Calculated properties

AuGaSeTe (space group P-6m2, No. 187) by r2SCAN+D3(BJ) → mass per unit volume 6.956 g/cm^3, average nearest-neighbor distance ⟨d_NN⟩ 2.542 Å, cell length a 4.047 Å, c-axis lattice parameter 15.93 Å, mean bond length between the Au site and its 4 nearest neighbours 2.633 Å
NiAsO2 (space group P1, No. 1), collinear AFM, moments changing sign from one (110) plane to the next by r²SCAN → mass per unit volume 5.392 g/cm^3, average nearest-neighbor distance ⟨d_NN⟩ 1.805 Å
Pb2WTiO6 (space group C2/m, No. 12) by r²SCAN → mass per unit volume 9.810 g/cm^3, average nearest-neighbor distance ⟨d_NN⟩ 2.137 Å, cell length a 9.737 Å, unit cell dimension b 5.621 Å, c-axis lattice parameter 5.623 Å, lattice parameter β (conventional cell) 125.3 degrees
PbGe3O8 (space group C2/m, No. 12) by r²SCAN → mass per unit volume 7.357 g/cm^3, average nearest-neighbor distance ⟨d_NN⟩ 1.913 Å, cell length a 8.993 Å, unit cell dimension b 6.047 Å, c-axis lattice parameter 4.592 Å, lattice parameter β (conventional cell) 91.31 degrees